Calculated properties

When WSb2O6 (tungstibite, P21212) is measured, the density is 6.9 g/cm³ (single crystal). DFT-r2SCAN gives WSb<sub>2</sub>O<sub>6</sub> (space group P-1) a volumetric mass density of 6.77 g/cm3, an energy relative to the most stable decomposition products of -23 meV/atom and a cohesive energy (E<sub>coh</sub>) of 5.18 eV/atom.
DFT-r2SCAN predicts that Sc<sub>2</sub>Zn<sub>2</sub>O<sub>5</sub> (space group R3m) has a volumetric mass density of 4.55 g/cm3, an energy relative to the most stable decomposition products of 106 meV/atom and a cohesive energy (E<sub>coh</sub>) of 5.57 eV/atom.
r²SCAN+rVV10 gives the (001) NdTlTe<sub>4</sub> surface (space group P4/nbm) (remark: 4f levels left out) an ionization potential (IP) of 3.65 eV.
DD-r²SCANH with spin-orbit coupling gives Ga<sub>2</sub>CuAsTe<sub>2</sub> (space group I-4m2) an energy by which the lowest direct gap exceeds the band gap with the DD-r2SCANH functional of 0.00 eV.